[r2SCAN + SOC] Se2S in P1: spin-orbit-induced spin splitting in the valence band = 99 meV, spin splitting of the conduction band = 33 meV
[r2SCAN + SOC] NbNiIn in F-43m: spin-orbit-induced spin splitting in the valence band = 0.00 meV, spin splitting of the conduction band = 0.00 meV, spin-splitting parameter α of the conduction band = 0.23 eV Å
[r2SCAN + SOC] Rb2NaScAt6 in Fm-3m: spin-orbit-induced spin splitting in the valence band = 0.00 meV, valence-band spin-splitting coefficient α = 0.00 eV Å, spin splitting of the conduction band = 0.00 meV, spin-splitting parameter α of the conduction band = 0.00 eV Å
[r2SCAN + SOC] BiPtSbO6 in P-31c: spin-orbit-induced spin splitting in the valence band = 0.00 meV, valence-band spin-splitting coefficient α = 0.00 eV Å, spin splitting of the conduction band = 0.00 meV, spin-splitting parameter α of the conduction band = 0.00 eV Å
[r2SCAN + SOC] MgHg2CdS4 in I-42m: spin-orbit-induced spin splitting in the valence band = 6 meV, valence-band spin-splitting coefficient α = 0.24 eV Å, spin splitting of the conduction band = 0.00 meV, spin-splitting parameter α of the conduction band = 0.10 eV Å
[r2SCAN + SOC] Cs3NbTe2S2 in Fmm2: spin-orbit-induced spin splitting in the valence band = 16 meV, valence-band spin-splitting coefficient α = 0.09 eV Å, spin splitting of the conduction band = 0.00 meV, spin-splitting parameter α of the conduction band = 0.10 eV Å
[r2SCAN + SOC] triclinic calcium arsenate fluoride apatite: spin-orbit-induced spin splitting in the valence band = 0.00 meV, valence-band spin-splitting coefficient α = 0.00 eV Å, spin splitting of the conduction band = 0.00 meV, spin-splitting parameter α of the conduction band = 0.00 eV Å
[r2SCAN + SOC] Cs5RbH6 in C2/m: spin-orbit-induced spin splitting in the valence band = 0.00 meV, valence-band spin-splitting coefficient α = 0.00 eV Å, spin splitting of the conduction band = 0.00 meV, spin-splitting parameter α of the conduction band = 0.00 eV Å
[r2SCAN + SOC] mixed-valence perovskite CsAuI3: spin-orbit-induced spin splitting in the valence band = 0.00 meV, valence-band spin-splitting coefficient α = 0.00 eV Å, spin splitting of the conduction band = 0.00 meV, spin-splitting parameter α of the conduction band = 0.00 eV Å
[r2SCAN + SOC] TlAgPbF6 in P4_2nm: spin-orbit-induced spin splitting in the valence band = 16 meV, spin splitting of the conduction band = 100 meV
[r2SCAN + SOC] Rb2CaCeO4 in P2/m: spin-orbit-induced spin splitting in the valence band = 0.00 meV, valence-band spin-splitting coefficient α = 0.00 eV Å, spin splitting of the conduction band = 0.00 meV, spin-splitting parameter α of the conduction band = 0.00 eV Å
[r2SCAN + SOC] FrCuBr3 in I4/mmm: spin-orbit-induced spin splitting in the valence band = 0.00 meV, valence-band spin-splitting coefficient α = 0.00 eV Å, spin splitting of the conduction band = 0.00 meV, spin-splitting parameter α of the conduction band = 0.00 eV Å
[r2SCAN + SOC] YScGeO5 in C2/c: spin-orbit-induced spin splitting in the valence band = 0.00 meV, valence-band spin-splitting coefficient α = 0.00 eV Å, spin splitting of the conduction band = 0.00 meV, spin-splitting parameter α of the conduction band = 0.00 eV Å
[r2SCAN + SOC] BeICl in C2/m: spin-orbit-induced spin splitting in the valence band = 0.00 meV, valence-band spin-splitting coefficient α = 0.00 eV Å, spin splitting of the conduction band = 0.00 meV, spin-splitting parameter α of the conduction band = 0.00 eV Å
[r2SCAN + SOC] K2Cu2MgCl6 in C2/m: spin-orbit-induced spin splitting in the valence band = 0.00 meV, valence-band spin-splitting coefficient α = 0.00 eV Å, spin splitting of the conduction band = 0.00 meV, spin-splitting parameter α of the conduction band = 0.00 eV Å
[r2SCAN + SOC] ReF7 in P-1: spin-orbit-induced spin splitting in the valence band = 0.00 meV, valence-band spin-splitting coefficient α = 0.00 eV Å, spin splitting of the conduction band = 0.00 meV, spin-splitting parameter α of the conduction band = 0.00 eV Å
[r2SCAN + SOC] RbK3As2O5 in Cm: spin-orbit-induced spin splitting in the valence band = 0.00 meV, spin splitting of the conduction band = 0.00 meV
[r2SCAN + SOC] C14H16N2OPd in P-1: spin-orbit-induced spin splitting in the valence band = 0.00 meV, valence-band spin-splitting coefficient α = 0.00 eV Å, spin splitting of the conduction band = 0.00 meV, spin-splitting parameter α of the conduction band = 0.00 eV Å
[r2SCAN + SOC] RbKCO3 in C2/c: spin-orbit-induced spin splitting in the valence band = 0.00 meV, valence-band spin-splitting coefficient α = 0.00 eV Å, spin splitting of the conduction band = 0.00 meV, spin-splitting parameter α of the conduction band = 0.00 eV Å
[r2SCAN + SOC] LiAu2Br5 in P1: spin-orbit-induced spin splitting in the valence band = 34 meV, valence-band spin-splitting coefficient α = 0.27 eV Å, spin splitting of the conduction band = 23 meV, spin-splitting parameter α of the conduction band = 0.28 eV Å
[r2SCAN + SOC] Cu2ZnSiSe3S in Cm: spin-orbit-induced spin splitting in the valence band = 1 meV, valence-band spin-splitting coefficient α = 0.08 eV Å, spin splitting of the conduction band = 2 meV, spin-splitting parameter α of the conduction band = 0.19 eV Å
[r2SCAN + SOC] SnCl2·2H2O in P2_1/c: spin-orbit-induced spin splitting in the valence band = 0.00 meV, valence-band spin-splitting coefficient α = 0.00 eV Å, spin splitting of the conduction band = 0.00 meV, spin-splitting parameter α of the conduction band = 0.00 eV Å
[r2SCAN + SOC] Sr3B2N4 in P2_12_12_1: spin-orbit-induced spin splitting in the valence band = 4 meV, spin splitting of the conduction band = 0.00 meV
[r2SCAN + SOC] GeOCl2 in Pnna: spin-orbit-induced spin splitting in the valence band = 0.00 meV, valence-band spin-splitting coefficient α = 0.00 eV Å, spin splitting of the conduction band = 0.00 meV, spin-splitting parameter α of the conduction band = 0.00 eV Å